First-principles data

formula, symmetry, case, theory, result, measured
CuAlTe2, I-42d, "(110) surface, 4.3 Å film", PBEsol+D3, calculated Eg (direct) 1.845 eV, "bulk CuAlTe2 (chalcopyrite, I-42d): band gap = 2.06 eV (300 K)"
Zr2CN, P4/mmm, "(1 1 0) surface, 9.3 Å film", PET-OMat-S (machine-learned potential), surface energy 1.28 J m⁻², -
Cd3SSeTe, P3m1, "neutral point defect Te_Se (site 2 of 2), 36-atom cell", r2SCAN, calculated largest Eg near the Fermi energy 0.386 eV; calculated HOMO-LUMO energy gap ΔEHL 0.386 eV, -
GaAl2N3, Cmc21, "Mg substituting for Ga, 1 in 4", PBEsol, lattice parameter a 3.133 Å; unit cell dimension b 16.48 Å; lattice parameter c 5.056 Å; average nearest-neighbor distance at the 4-coordinate dopant site 2.036 Å; change in average atomic volume 1.101 %, -